{"formula": "3C-silicon carbide", "sg": "F-43m, #216", "case": "magnesium atom occupying a silicon lattice site (Mg_Si), N↑ − N↓ equivalent to 2 μB at q = 0 and 1 μB at q = -1", "xc": "HSE06", "(0/1-) level relative to the valence band maximum [eV]": 0.79, "(0/1-) level's depth below the conduction band minimum [eV]": 1.43}
{"formula": "alpha-germanium", "case": "oxygen–bismuth defect pair (O_i–Bi_Ge), N↑ − N↓ equivalent to 1 μB at q = 0 and 0 μB at q = -1", "xc": "DD-r2SCAN", "remark": "one charge is never the lowest (negative U); the pair isn't bound at some charges", "(0/1-) level relative to the valence band maximum [eV]": 0.34, "(0/1-) level's depth below the conduction band minimum [eV]": 0.37}
{"formula": "C on S's site in free-standing monolayer WS2 (2H) under 2% biaxial compression", "xc": "dielectric-dependent range-separated hybrid r2SCAN", "remark": "such values missed their lab check", "(0/1-) level relative to the valence band maximum [eV]": 1.56, "(0/1-) level's depth below the conduction band minimum [eV]": 1.56, "(0/-1) transition level referenced to vacuum [eV]": -4.80, "(1-/2-) level relative to the valence band maximum [eV]": 3.19, "(1-/2-) level's depth below the conduction band minimum [eV]": -0.06, "(-1/-2) transition level referenced to vacuum [eV]": -3.17}
{"formula": "I_Se defect in a free-standing InSe monolayer", "xc": "r2SCAN+rVV10", "remark": "such values missed their lab check", "(1+/1-) level relative to the valence band maximum [eV]": 1.71, "(1+/1-) level's depth below the conduction band minimum [eV]": 0.37, "(+1/-1) transition level referenced to vacuum [eV]": -4.56}